Relaxed structures from a DFT study of Si on Hf's site near the interface of HfO2 on Si(001)

They can include metastable forms and reference structures, such as a clean host or a free molecule. Learned potentials proposed many of the starting structures, and made any amorphous part.

A periodic cell (H4Hf38O90Si105, charge -2), relaxed in r2SCAN:
237
Lattice="10.8885 0 0 0 10.8885 0 -0.3885 -0.5417 31.6355" pbc="T T T"
O 1.328 4.27 0.063
O 1.424 9.451 0.117
Si 7.691 8.409 0.366
Si 0.161 10.474 0.384
Si 2.394 3.028 0.552
Si 0.01 5.203 0.574
Si 5.535 10.822 0.577
Si 5.879 4.97 0.727
Si 2.462 8.295 0.664
Si 7.532 3.188 0.767
Si 1.204 1.327 1.705
Si 9.386 9.457 1.726
Si 9.401 4.034 1.94
Si 4.021 4.068 1.898
Si 1.195 6.773 1.903
Si 6.754 6.806 1.884
Si 4.009 9.553 1.884
Si 6.694 1.383 1.994
Si 2.598 0.042 3.179
Si 8.135 -0.022 3.194
Si 10.768 2.617 3.208
Si 2.641 5.448 3.227
Si 5.348 8.144 3.23
Si 10.705 8.142 3.213
Si 5.278 2.684 3.329
Si 8.131 5.499 3.29
Si 1.269 4.036 4.546
Si 1.227 9.531 4.535
Si 9.444 1.302 4.625
Si 6.703 4.097 4.594
Si 3.977 6.803 4.61
Si 6.737 9.515 4.56
Si 3.927 1.329 4.653
Si 9.452 6.812 4.681
Si 5.353 -0.033 5.932
Si 8.068 2.7 5.933
Si -0.057 5.407 5.946
Si 2.596 8.168 5.921
Si 10.794 -0.037 5.976
Si 2.597 2.714 5.981
Si 5.341 5.442 5.968
Si 8.061 8.175 5.977
Si 1.249 1.34 7.333
Si 6.706 1.336 7.309
Si 3.983 4.071 7.337
Si 9.448 4.054 7.289
Si 1.281 6.781 7.323
Si 6.706 6.806 7.327
Si 3.985 9.5 7.289
Si 9.427 9.51 7.355
Si 2.637 -0.024 8.639
Si 8.105 5.436 8.626
Si 8.058 -0.011 8.693
Si -0.107 2.704 8.673
Si 5.353 2.694 8.672
Si 2.637 5.436 8.702
Si -0.095 8.128 8.68
Si 5.326 8.149 8.668
Si 3.973 1.321 10.025
Si 9.431 1.355 10.044
Si 1.257 4.058 10.05
Si 6.753 4.087 9.981
Si 1.293 9.5 10.011
Si 6.677 9.502 10.046
Si 4.004 6.794 10.068
Si 9.445 6.756 10.051
Si -0.063 -0.018 11.34
Si 5.305 -0.027 11.395
Si 2.625 2.68 11.382
Si 8.093 2.758 11.363
Si -0.073 5.42 11.427
Si 5.41 5.416 11.356
Si 8.036 8.098 11.361
Si 2.627 8.154 11.399
Si 6.662 1.427 12.644
Si 9.435 9.487 12.617
Si 4.052 4.039 12.676
Si 1.269 1.319 12.771
Si 9.452 4.07 12.81
Si 6.723 6.737 12.807
Si 1.327 6.762 12.785
Si 3.959 9.496 12.812
Si 8.068 0.041 13.805
Si 2.806 5.408 14.049
Si -0.152 8.128 13.986
Si -0.037 2.709 14.14
Si 5.344 2.714 14.089
Si 5.317 8.085 14.13
Si 2.6 -0.012 14.181
Si 8.088 5.392 14.21
Si 6.735 9.621 15.168
Si 9.322 1.316 15.299
Si 1.452 4.08 15.421
Si 1.181 9.425 15.419
Si 4.024 1.356 15.521
Si 9.517 6.775 15.501
Si 6.674 4.019 15.565
Si 4.054 6.713 15.634
Si 8.159 8.402 16.481
Si 10.397 10.592 16.542
Si 0.522 5.853 16.597
Si 2.108 7.633 16.596
Si 5.577 0.058 16.705
Si 7.752 2.297 16.738
Si 3.014 3.005 16.874
Si 5.275 5.189 17.086
O 6.695 1.138 17.306
O 9.235 9.517 17.279
O 4.126 4.051 17.601
O 7.061 7.92 17.565
H 8.438 2.842 17.941
O 4.908 10.079 17.933
O -0.168 0.39 18.024
H 2.291 8.048 18.014
O 0.428 5.173 18.074
O 2.508 2.365 18.335
O 5.995 5.686 18.495
Hf 6.17 7.812 19.288
Hf 1.11 1.36 19.413
Hf 9.363 10.249 19.357
O 9.534 6.526 19.513
O 4.08 7.784 19.583
O 1.823 10.289 19.588
O 10.623 2.77 19.677
Hf 3.83 9.907 19.674
Hf 10.497 4.839 19.81
O 7.993 8.807 19.823
O 8.067 0.736 19.963
O 5.93 2.853 20.003
O 4.32 0.978 20.113
Hf 3.85 3.121 20.156
O 8.646 3.998 20.462
O 2.26 4.538 20.493
Hf 6.717 4.688 20.486
Si 8.877 7.565 20.539
O 10.236 8.81 20.496
O 7.259 6.711 20.564
O 5.679 9.634 20.594
O 10.559 0.421 20.697
O 4.69 5.008 20.672
Hf 6.222 0.865 20.925
O 2.126 2.012 21.056
Hf 3.378 6.509 21.137
Hf 9.251 2.106 21.197
Hf 1.079 9.619 21.482
O 1.62 7.615 21.581
O 0.164 5.342 21.658
O 3.17 9.941 21.706
O 7.4 2.133 22.086
O 4.125 2.895 22.237
O 9.155 7.328 22.17
O 4.688 7.481 22.164
Hf 1.579 3.865 22.341
O 10.562 2.865 22.516
O 6.699 4.856 22.539
O 7.279 10.343 22.505
O 5.198 0.494 22.802
Hf 3.16 0.933 22.789
O 1.177 0.145 22.912
Hf 5.481 9.131 22.853
O 3.08 5.334 22.96
Hf 0.218 6.87 23.014
O 9.283 0.59 23.298
O -0.061 8.977 23.307
O 7.136 8.058 23.426
Hf 8.79 9.336 23.397
Hf 5.018 4.151 23.618
O 1.993 2.382 23.682
Hf 7.247 1.213 23.948
Hf 0.124 1.5 24.038
Hf 7.539 6.129 23.966
O 0.782 5.067 24.052
O 1.738 7.583 24.358
O 3.073 10.456 24.406
O 6.261 2.908 24.584
O 5.554 5.93 24.562
O 9.696 6.702 24.623
O 4.881 8.695 24.775
O 8.38 4.507 25.038
Hf 2.556 5.844 24.993
O 3.627 4.128 25.212
Hf 1.406 9.476 25.154
O 6.389 -0.017 25.297
O 8.657 9.481 25.356
O 0.164 2.89 25.521
O 4.16 1.504 25.586
O 8.352 1.573 25.607
O 0.548 0.366 25.683
Hf 10.3 4.772 25.692
Hf 4.489 -0.429 25.908
O 7.418 6.947 25.884
Hf 5.465 7.314 26.193
Hf 7.479 3.245 26.53
O 1.218 5.589 26.511
Hf 9.207 7.739 26.456
O 3.502 6.742 26.565
O 0.131 8.672 26.625
O 2.808 9.404 26.726
Hf 3.976 2.937 26.803
O 5.662 4.187 26.885
Hf 7.69 -0.175 26.986
O 5.96 9.136 27.121
O 9.477 3.407 27.204
Hf 0.124 1.801 27.315
O 9.67 5.971 27.38
O 6.745 1.625 27.589
O 2.095 2.726 27.606
O 9.547 0.414 27.754
O 4.199 0.353 27.984
O 8.647 8.856 28.027
Hf 2.029 6.523 28.116
O 5.815 6.767 28.213
O 1.139 0.175 28.47
Hf 10.507 9.701 28.621
O 7.582 4.299 28.681
Hf 2.8 9.847 28.654
O 3.301 5.114 28.782
O 4.699 2.917 28.861
Hf 9.636 4.598 28.948
Hf 5.637 4.853 28.871
O 1.392 8.362 28.903
O 6.872 -0.396 29.047
O 0.003 2.91 29.126
Hf 5.52 1.112 29.238
O 0.782 5.362 29.169
Hf 6.224 8.552 29.216
Hf 1.919 3.61 29.416
O 4.263 8.75 29.449
O 7.49 7.438 30.447
O 10.097 10.139 30.509
O 2.579 2.203 30.692
O 5.338 4.896 30.819
O 4.736 0.29 30.914
H 7.352 2.251 30.94
O 9.622 5.034 30.911
H 2.692 7.07 31.125
O 6.178 9.094 31.626

A periodic cell (H4Hf38O90Si105), relaxed in r2SCAN:
237
Lattice="10.8885 0 0 0 10.8885 0 -0.3885 -0.5417 31.6355" pbc="T T T"
O 1.417 9.441 0.139
O 1.267 4.227 0.209
Si 7.714 8.439 0.37
Si 0.183 10.496 0.387
Si 2.411 3.073 0.519
Si 5.53 10.845 0.511
Si 0.006 5.218 0.596
Si 5.881 4.977 0.736
Si 2.468 8.289 0.657
Si 7.529 3.204 0.76
Si 1.248 1.34 1.677
Si 9.399 9.484 1.723
Si 4.022 9.564 1.848
Si 4.023 4.084 1.903
Si 9.379 4.059 1.937
Si 1.198 6.785 1.909
Si 6.756 6.827 1.871
Si 6.676 1.393 1.957
Si 2.612 0.042 3.156
Si 8.122 -0.007 3.17
Si 10.78 2.63 3.167
Si 2.64 5.459 3.227
Si 5.347 8.159 3.211
Si 10.71 8.159 3.207
Si 5.279 2.69 3.316
Si 8.114 5.509 3.288
Si 1.264 4.04 4.529
Si 1.236 9.54 4.519
Si 6.736 9.523 4.541
Si 3.933 1.328 4.633
Si 9.446 1.32 4.586
Si 6.697 4.1 4.584
Si 3.976 6.817 4.594
Si 9.453 6.819 4.661
Si 5.354 -0.034 5.925
Si 10.79 -0.029 5.948
Si 8.068 2.705 5.918
Si -0.063 5.408 5.934
Si 2.592 8.174 5.914
Si 2.593 2.712 5.96
Si 5.333 5.443 5.955
Si 8.058 8.177 5.96
Si 1.247 1.34 7.31
Si 6.707 1.337 7.296
Si 3.976 4.066 7.318
Si 9.441 4.056 7.28
Si 1.276 6.781 7.309
Si 6.704 6.803 7.306
Si 3.983 9.499 7.281
Si 9.428 9.511 7.329
Si 2.63 -0.025 8.636
Si 8.085 5.427 8.627
Si 8.059 -0.021 8.685
Si -0.106 2.701 8.664
Si 5.346 2.691 8.667
Si 2.627 5.424 8.695
Si -0.104 8.129 8.673
Si 5.324 8.138 8.661
Si 3.966 1.319 10.024
Si 9.435 1.347 10.032
Si 1.255 4.042 10.047
Si 6.736 4.075 9.989
Si 9.43 6.751 10.037
Si 1.288 9.496 10.003
Si 6.675 9.49 10.035
Si 4.006 6.773 10.056
Si -0.058 -0.02 11.354
Si 5.304 -0.04 11.4
Si 2.617 2.669 11.408
Si 8.088 2.739 11.368
Si -0.094 5.4 11.422
Si 5.382 5.387 11.389
Si 2.63 8.142 11.39
Si 8.019 8.083 11.373
Si 9.43 9.479 12.609
Si 6.664 1.407 12.659
Si 4.023 4.015 12.738
Si 1.269 1.31 12.807
Si 9.441 4.046 12.813
Si 6.703 6.715 12.818
Si 1.312 6.751 12.754
Si 3.956 9.478 12.806
Si 8.07 0.022 13.848
Si -0.141 8.122 13.99
Si 2.736 5.391 14.111
Si 5.298 8.069 14.15
Si 2.612 -0.045 14.214
Si -0.054 2.703 14.185
Si 5.345 2.671 14.159
Si 8.07 5.352 14.226
Si 6.758 9.564 15.183
Si 9.324 1.299 15.346
Si 1.185 9.399 15.446
Si 1.4 4.054 15.519
Si 9.528 6.74 15.463
Si 4.038 1.274 15.596
Si 6.676 3.998 15.627
Si 4.009 6.717 15.651
Si 8.197 8.344 16.489
Si 10.408 10.574 16.603
Si 0.449 5.839 16.707
Si 2.071 7.609 16.672
Si 5.631 -0.047 16.785
Si 7.755 2.264 16.82
Si 2.999 2.939 16.922
Si 5.222 5.189 17.108
O 6.715 1.078 17.349
O 9.255 9.463 17.269
O 4.092 4.033 17.541
O 7.123 7.802 17.546
H 8.442 2.804 18.023
O 5.095 9.862 18.007
O -0.169 0.351 18.07
H 2.241 8.035 18.079
O 0.165 5.327 18.217
O 2.501 2.303 18.355
O 5.827 5.716 18.545
Hf 6.023 7.925 19.176
Hf 9.48 10.046 19.41
Hf 1.124 1.334 19.476
O 1.87 10.306 19.537
O 8.697 5.982 19.602
O 4.003 7.768 19.576
Hf 3.808 9.935 19.744
O 10.623 2.707 19.754
Hf 10.239 4.669 19.882
O 8.078 8.614 19.878
O 8.142 0.621 20.035
O 6.002 2.893 19.983
O 4.437 0.934 20.092
O 10.607 8.676 20.137
Hf 3.977 3.039 20.332
Hf 6.817 4.695 20.444
O 2.467 4.474 20.543
Si 8.35 7.191 20.638
O 5.672 9.538 20.603
O 8.574 3.691 20.658
O 10.615 0.303 20.774
O 6.727 6.854 20.753
Hf 6.336 0.713 20.97
O 2.177 1.929 21.112
O 4.841 4.9 21.076
Hf 3.366 6.481 21.127
Hf 9.239 1.885 21.417
O 0.217 5.269 21.528
Hf 1.053 9.53 21.458
O 1.657 7.536 21.618
O 3.135 9.935 21.69
O 9.028 6.85 22.066
O 7.319 1.97 22.248
O 4.231 2.735 22.341
Hf 1.605 3.814 22.334
O 4.563 7.478 22.258
O 7.325 10.238 22.322
O -0.229 2.821 22.529
O 6.938 4.882 22.515
O 5.198 0.313 22.856
Hf 3.179 0.823 22.86
O 3.067 5.347 22.944
Hf 0.13 6.831 22.907
O 10.486 8.858 22.888
Hf 5.606 9.016 22.87
O 1.207 -0.095 23.127
O 9.383 0.66 23.246
Hf 5.05 4.456 23.323
O 7.297 8.098 23.515
Hf 8.758 9.619 23.548
O 2.046 2.322 23.697
O 0.799 5.077 23.987
Hf 7.707 6.136 23.966
Hf 0.21 1.464 24.068
Hf 6.671 1.469 24.14
O 1.611 7.687 24.319
O 5.664 6.034 24.485
O 3.168 -0.354 24.565
O 6.177 3.306 24.595
O 9.781 6.724 24.64
O 4.918 8.656 24.793
Hf 2.572 5.947 24.935
O 3.66 4.22 25.101
O 8.49 4.538 25.09
O 6.588 -0.252 25.216
Hf 1.546 9.501 25.294
O 4.723 1.465 25.399
O 0.214 2.879 25.513
O 8.888 9.569 25.527
O 8.148 1.674 25.553
O 0.617 0.357 25.748
Hf 10.413 4.783 25.688
O 7.535 6.95 25.929
Hf 4.664 10.379 25.945
Hf 5.57 7.268 26.19
Hf 4.227 2.996 26.53
O 1.301 5.63 26.471
O 3.562 6.79 26.494
Hf 9.299 7.753 26.511
Hf 7.593 3.379 26.605
O 0.267 8.635 26.744
O 2.93 9.379 26.808
O 5.744 4.34 26.89
Hf 7.799 -0.113 26.991
O 6.041 9.124 27.129
O 9.588 3.392 27.239
Hf 0.276 1.826 27.328
O 2.335 2.739 27.387
O 9.799 5.972 27.406
O 6.748 1.722 27.586
O 9.637 0.482 27.749
O 4.276 0.388 27.914
Hf 2.113 6.627 28.08
O 8.734 8.888 28.088
O 5.919 6.807 28.23
O 1.246 0.22 28.497
Hf -0.286 9.749 28.636
O 7.683 4.327 28.662
Hf 2.916 9.892 28.732
O 4.622 3.003 28.766
O 3.47 5.31 28.753
Hf 9.845 4.597 28.945
Hf 5.719 4.919 28.881
O 6.906 -0.312 29.016
O 1.505 8.429 28.987
O 0.293 2.958 29.064
O 0.979 5.352 29.12
Hf 5.542 1.198 29.184
Hf 2.279 3.633 29.192
Hf 6.332 8.598 29.205
O 4.372 8.764 29.46
O 7.539 7.453 30.467
O 10.142 10.192 30.515
O 2.668 2.347 30.677
O 4.708 0.292 30.835
O 5.351 4.858 30.82
H 7.347 2.288 30.929
O 9.702 5.062 30.887
H 2.703 7.061 31.127
O 6.225 9.142 31.614

A periodic cell (H4Hf38O90Si105), relaxed in r2SCAN:
237
Lattice="10.8885 0 0 0 10.8885 0 -0.3885 -0.5417 31.6355" pbc="T T T"
O 1.403 9.431 0.135
O 1.26 4.218 0.202
Si 7.706 8.436 0.359
Si 0.175 10.493 0.387
Si 2.404 3.064 0.514
Si 5.521 10.84 0.5
Si 0 5.208 0.598
Si 5.883 4.971 0.73
Si 2.458 8.283 0.651
Si 7.528 3.195 0.755
Si 1.244 1.332 1.677
Si 9.39 9.476 1.718
Si 4.015 9.557 1.84
Si 9.374 4.048 1.938
Si 4.02 4.077 1.893
Si 1.194 6.776 1.906
Si 6.753 6.822 1.865
Si 6.671 1.385 1.95
Si 2.607 0.033 3.153
Si 8.114 -0.017 3.166
Si 10.775 2.619 3.167
Si 2.637 5.449 3.221
Si 10.703 8.149 3.201
Si 5.341 8.151 3.205
Si 5.273 2.682 3.309
Si 8.109 5.502 3.285
Si 1.262 4.029 4.524
Si 1.23 9.529 4.515
Si 6.73 9.513 4.537
Si 3.929 1.319 4.628
Si 9.44 1.308 4.583
Si 6.691 4.09 4.58
Si 3.972 6.806 4.59
Si 9.449 6.809 4.659
Si 5.349 -0.044 5.921
Si 10.784 -0.042 5.946
Si 8.063 2.694 5.914
Si -0.066 5.395 5.93
Si 2.587 8.162 5.91
Si 2.588 2.701 5.957
Si 5.328 5.432 5.952
Si 8.052 8.166 5.957
Si 1.242 1.327 7.308
Si 6.702 1.324 7.292
Si 9.44 4.041 7.275
Si 3.971 4.054 7.316
Si 1.272 6.767 7.306
Si 6.699 6.79 7.304
Si 3.978 9.488 7.277
Si 9.422 9.497 7.328
Si 2.624 -0.039 8.633
Si 8.086 5.414 8.621
Si 8.052 -0.035 8.684
Si 5.341 2.677 8.664
Si 10.776 2.685 8.663
Si 2.623 5.41 8.694
Si 5.319 8.127 8.658
Si 10.78 8.112 8.67
Si 3.962 1.302 10.021
Si 9.43 1.329 10.033
Si 1.249 4.028 10.046
Si 6.737 4.06 9.98
Si 9.427 6.736 10.038
Si 1.283 9.479 9.999
Si 6.67 9.475 10.036
Si 4 6.763 10.054
Si 5.296 -0.059 11.403
Si -0.069 -0.048 11.353
Si 2.612 2.653 11.402
Si 8.082 2.724 11.366
Si -0.098 5.385 11.426
Si 5.391 5.381 11.374
Si 2.621 8.128 11.393
Si 8.016 8.067 11.376
Si 9.426 9.451 12.624
Si 6.662 1.387 12.657
Si 4.033 4.008 12.708
Si 1.261 1.283 12.793
Si 9.431 4.031 12.816
Si 1.306 6.738 12.762
Si 6.701 6.702 12.824
Si 3.949 9.458 12.815
Si 8.06 -0.002 13.855
Si -0.156 8.088 14.022
Si 5.339 2.669 14.136
Si 2.762 5.38 14.087
Si 2.596 -0.063 14.213
Si -0.061 2.672 14.166
Si 8.067 5.343 14.239
Si 5.295 8.052 14.162
Si 6.74 9.556 15.205
Si 9.321 1.274 15.348
Si 1.419 4.028 15.45
Si 9.513 6.713 15.522
Si 1.178 9.377 15.463
Si 4.022 1.288 15.56
Si 6.663 3.981 15.62
Si 4.016 6.689 15.666
Si 8.159 8.325 16.527
Si 10.386 10.542 16.616
Si 0.488 5.771 16.681
Si 2.068 7.577 16.672
Si 5.584 -0.018 16.767
Si 7.747 2.255 16.807
Si 2.976 2.925 16.909
Si 5.219 5.146 17.133
O 6.694 1.081 17.341
O 9.225 9.45 17.306
O 7.037 7.784 17.54
O 4.076 3.997 17.571
H 8.432 2.799 18.009
O 4.957 9.963 17.979
O -0.199 0.335 18.084
O 0.399 5.083 18.143
H 2.223 7.98 18.09
O 2.461 2.264 18.329
O 5.853 5.636 18.575
Hf 6.108 7.833 19.273
Hf 9.374 10.152 19.429
Hf 1.109 1.312 19.482
O 9.313 6.343 19.458
O 4.025 7.745 19.579
O 1.79 10.222 19.592
Hf 3.79 9.886 19.735
O 10.604 2.671 19.774
O 7.977 8.738 19.786
Hf 10.377 4.729 19.857
O 8.118 0.713 19.988
O 5.977 2.846 20.02
O 4.37 0.923 20.128
Hf 3.951 3.036 20.312
O 2.469 4.494 20.534
Hf 6.793 4.689 20.5
Si 8.807 7.441 20.54
O 10.212 8.607 20.462
O 8.627 3.854 20.593
O 7.122 6.743 20.584
O 5.649 9.552 20.598
O 10.576 0.286 20.783
Hf 6.296 0.756 20.952
O 2.151 1.946 21.108
O 4.835 4.913 21.086
Hf 3.368 6.494 21.135
Hf 9.246 1.973 21.392
Hf 1.035 9.558 21.528
O 0.284 5.286 21.565
O 1.648 7.578 21.598
O 3.123 9.927 21.718
O 9.106 6.917 22.108
O 7.329 2.033 22.21
O 4.708 7.454 22.161
O 4.171 2.784 22.338
O 7.335 10.276 22.3
Hf 1.637 3.829 22.359
O -0.233 2.86 22.531
O 6.932 4.889 22.54
O 5.208 0.364 22.827
Hf 5.62 9.05 22.848
Hf 3.177 0.851 22.85
O 3.074 5.393 22.961
Hf 0.161 6.831 22.956
O 1.205 -0.019 23.077
O 10.585 8.9 23.09
O 9.364 0.695 23.233
Hf 5.048 4.47 23.351
O 7.302 8.133 23.503
Hf 8.771 9.638 23.548
O 2.037 2.334 23.715
Hf 7.732 6.175 23.935
O 0.813 5.073 24.023
Hf 0.189 1.496 24.071
Hf 6.709 1.478 24.11
O 1.673 7.669 24.336
O 3.14 -0.358 24.538
O 5.669 6.051 24.482
O 6.184 3.297 24.593
O 9.799 6.716 24.673
O 4.905 8.663 24.761
Hf 2.58 5.933 24.978
O 3.673 4.21 25.105
O 8.48 4.556 25.087
O 6.574 -0.238 25.18
Hf 1.514 9.496 25.276
O 4.694 1.466 25.362
O 0.203 2.894 25.52
O 8.861 9.581 25.524
O 8.158 1.677 25.552
O 0.594 0.365 25.726
Hf 10.4 4.798 25.707
O 7.534 6.975 25.903
Hf 4.642 10.389 25.912
Hf 5.569 7.288 26.174
Hf 4.23 2.971 26.539
O 1.296 5.638 26.504
O 3.574 6.789 26.524
Hf 9.285 7.762 26.52
Hf 7.581 3.392 26.594
O 0.245 8.657 26.734
O 2.91 9.389 26.783
O 5.731 4.341 26.887
Hf 7.778 -0.099 26.971
O 6.037 9.148 27.106
O 9.574 3.402 27.24
Hf 0.262 1.831 27.325
O 2.33 2.745 27.385
O 9.783 5.986 27.424
O 6.698 1.73 27.545
O 9.619 0.491 27.745
O 4.256 0.407 27.89
Hf 2.114 6.629 28.109
O 8.715 8.895 28.094
O 5.933 6.819 28.213
O 1.232 0.228 28.482
Hf -0.303 9.763 28.634
O 7.672 4.327 28.655
Hf 2.905 9.898 28.706
O 4.613 3.009 28.77
O 3.467 5.315 28.782
Hf 5.711 4.931 28.873
O 6.897 -0.294 29.001
Hf 9.832 4.6 28.952
O 1.492 8.44 28.98
O 0.284 2.962 29.057
O 0.971 5.355 29.139
Hf 5.523 1.201 29.174
Hf 2.271 3.632 29.194
Hf 6.336 8.608 29.189
O 4.369 8.773 29.424
O 7.534 7.456 30.454
O 10.136 10.201 30.515
O 2.656 2.335 30.67
O 4.699 0.288 30.824
O 5.366 4.859 30.816
H 7.347 2.28 30.924
O 9.687 5.054 30.893
H 2.692 7.06 31.117
O 6.215 9.138 31.597

A periodic cell (H4Hf38O90Si105), relaxed in r2SCAN:
237
Lattice="10.8885 0 0 0 10.8885 0 -0.3885 -0.5417 31.6355" pbc="T T T"
O 1.383 9.428 0.147
O 1.242 4.23 0.233
Si 7.697 8.448 0.37
Si 0.169 10.506 0.389
Si 2.402 3.093 0.528
Si 5.493 10.84 0.479
Si 10.879 5.231 0.613
Si 5.865 4.993 0.72
Si 2.444 8.287 0.665
Si 7.502 3.212 0.751
Si 1.237 1.349 1.675
Si 9.376 9.5 1.722
Si 3.997 9.57 1.844
Si 6.636 1.397 1.933
Si 4.008 4.108 1.907
Si 9.351 4.066 1.934
Si 1.178 6.793 1.928
Si 6.734 6.837 1.869
Si 2.591 0.049 3.157
Si 8.086 0.005 3.161
Si 10.757 2.637 3.162
Si 2.619 5.468 3.241
Si 5.322 8.166 3.21
Si 10.683 8.172 3.21
Si 5.256 2.699 3.31
Si 8.087 5.515 3.288
Si 1.238 4.045 4.532
Si 6.709 9.532 4.541
Si 1.211 9.55 4.522
Si 3.909 1.338 4.632
Si 9.415 1.329 4.58
Si 6.671 4.105 4.586
Si 3.953 6.829 4.603
Si 9.425 6.827 4.661
Si 5.326 -0.025 5.926
Si 10.759 -0.02 5.947
Si 8.041 2.713 5.92
Si 10.797 5.415 5.936
Si 2.565 8.184 5.92
Si 2.566 2.717 5.963
Si 5.306 5.448 5.96
Si 8.03 8.183 5.961
Si 1.216 1.347 7.313
Si 6.678 1.345 7.299
Si 3.945 4.073 7.323
Si 9.412 4.064 7.284
Si 1.246 6.789 7.313
Si 6.676 6.809 7.31
Si 3.953 9.511 7.286
Si 9.399 9.518 7.33
Si 2.595 -0.018 8.643
Si 8.054 5.431 8.635
Si 8.029 -0.015 8.687
Si 5.314 2.697 8.674
Si 10.751 2.709 8.667
Si 2.595 5.431 8.699
Si 5.296 8.147 8.662
Si 10.753 8.135 8.679
Si 3.931 1.325 10.032
Si 9.403 1.353 10.034
Si 6.703 4.078 10.001
Si 9.397 6.759 10.045
Si 1.254 9.501 10.014
Si 6.644 9.498 10.04
Si 1.22 4.052 10.054
Si 3.976 6.782 10.056
Si -0.099 -0.014 11.362
Si 5.271 -0.035 11.407
Si 2.578 2.676 11.414
Si 8.055 2.737 11.378
Si -0.129 5.408 11.433
Si 5.347 5.398 11.395
Si 2.604 8.146 11.396
Si 7.984 8.09 11.383
Si 9.39 9.485 12.623
Si 6.631 1.405 12.674
Si 3.984 4.026 12.74
Si 1.226 1.317 12.812
Si 9.401 4.051 12.822
Si 6.664 6.726 12.831
Si 1.286 6.758 12.76
Si 3.929 9.481 12.816
Si 8.018 0.008 13.879
Si -0.161 8.136 13.992
Si 2.697 5.389 14.125
Si 2.582 -0.033 14.208
Si -0.101 2.705 14.197
Si 5.313 2.692 14.156
Si 8.026 5.359 14.234
Si 5.259 8.072 14.178
Si 6.713 9.553 15.245
Si 9.27 1.303 15.359
Si 9.509 6.741 15.444
Si 1.36 4.05 15.534
Si 1.17 9.413 15.452
Si 4.003 1.298 15.576
Si 6.621 4.019 15.644
Si 3.966 6.706 15.675
Si 8.198 8.325 16.506
Si 10.393 10.592 16.599
Si 0.405 5.833 16.716
Si 2.024 7.605 16.677
Si 5.555 -0.02 16.801
Si 7.692 2.287 16.83
Si 2.953 2.925 16.936
Si 5.172 5.193 17.164
O 9.27 9.453 17.246
O 6.625 1.123 17.363
O 4.033 4.024 17.599
O 7.237 7.714 17.627
H 8.399 2.843 18.013
O 4.885 9.891 17.973
O 10.629 0.389 18.077
H 2.177 8.016 18.09
O 0.125 5.33 18.233
O 2.428 2.209 18.324
O 5.798 5.777 18.565
Hf 6.004 8.134 19.123
O 7.242 9.809 19.262
Hf 9.163 10.225 19.321
Hf 1.061 1.293 19.5
O 8.703 5.965 19.644
O 3.949 7.814 19.563
O 1.692 10.181 19.584
O 10.62 2.69 19.814
O 6.007 3.112 19.796
Hf 3.682 9.959 19.754
O 8.257 1.033 19.91
Hf 10.255 4.645 19.92
O 4.501 0.941 20.061
O 9.527 8.46 20.241
Hf 4.052 3.054 20.282
Hf 6.823 4.821 20.366
O 2.509 4.433 20.498
Si 8.616 7.204 20.707
O 6.985 7.321 20.684
O 10.505 0.176 20.792
Hf 6.457 0.457 20.762
O 8.571 3.77 20.75
O 5.383 9.497 20.755
O 4.852 5.011 21.042
O 2.161 1.853 21.113
Hf 3.329 6.504 21.075
Hf 9.182 1.959 21.476
O 0.321 5.267 21.512
O 1.53 7.62 21.489
Hf 0.994 9.615 21.573
O 3.004 10.018 21.718
O 7.23 1.867 22.133
O 7.437 10.096 22.083
O 9.081 6.654 22.174
O 4.199 2.802 22.3
Hf 1.675 3.781 22.318
O 4.518 7.458 22.259
O 6.914 5.034 22.441
O -0.181 2.832 22.548
Hf 5.648 8.959 22.829
O 5.242 0.253 22.862
Hf 3.241 0.843 22.86
O 3.035 5.385 22.908
Hf 0.176 6.8 22.938
O 10.416 8.824 22.873
O 1.165 -0.135 23.242
O 9.317 0.731 23.303
Hf 5.069 4.54 23.26
O 7.357 8.113 23.546
Hf 8.75 9.666 23.561
O 2.072 2.301 23.715
O 0.829 5.071 24.007
Hf 7.765 6.137 23.967
Hf 0.213 1.504 24.104
Hf 6.674 1.504 24.075
O 1.646 7.725 24.281
O 6.209 3.359 24.436
O 5.69 6.068 24.482
O 3.194 -0.285 24.584
O 9.843 6.723 24.686
O 4.931 8.676 24.764
Hf 2.603 5.973 24.931
O 6.668 -0.254 25.133
O 3.682 4.25 25.081
O 8.528 4.538 25.088
Hf 1.579 9.542 25.308
O 4.825 1.509 25.399
O 0.244 2.9 25.538
O 8.95 9.586 25.539
O 8.137 1.709 25.55
Hf 10.448 4.811 25.71
O 0.651 0.391 25.786
O 7.578 6.961 25.934
Hf 4.729 10.4 25.904
Hf 5.609 7.297 26.163
Hf 4.23 3.02 26.516
O 1.339 5.672 26.473
O 3.599 6.822 26.482
Hf 9.337 7.77 26.519
Hf 7.642 3.381 26.622
O 0.317 8.647 26.751
O 2.983 9.415 26.801
O 5.782 4.307 26.865
Hf 7.841 -0.1 26.985
O 6.1 9.158 27.096
O 9.622 3.409 27.26
Hf 0.309 1.843 27.357
O 2.356 2.761 27.391
O 9.834 5.99 27.425
O 6.831 1.726 27.632
O 9.668 0.497 27.757
O 4.333 0.413 27.881
Hf 2.159 6.666 28.079
O 8.775 8.903 28.099
O 5.961 6.809 28.194
O 1.285 0.246 28.516
Hf -0.24 9.764 28.645
O 7.712 4.348 28.672
O 3.511 5.329 28.725
Hf 2.976 9.927 28.729
O 4.651 3.012 28.754
Hf 5.748 4.927 28.863
O 6.926 -0.318 29.025
Hf 9.879 4.623 28.961
O 1.552 8.468 28.994
O 0.329 2.991 29.084
O 1.022 5.387 29.125
Hf 5.582 1.209 29.177
Hf 2.314 3.667 29.194
Hf 6.365 8.596 29.185
O 4.4 8.732 29.406
O 7.54 7.457 30.471
O 10.15 10.215 30.513
O 2.685 2.398 30.694
O 4.658 0.252 30.779
O 5.355 4.875 30.801
H 7.318 2.296 30.917
O 9.712 5.096 30.895
H 2.683 7.058 31.136
O 6.202 9.142 31.602
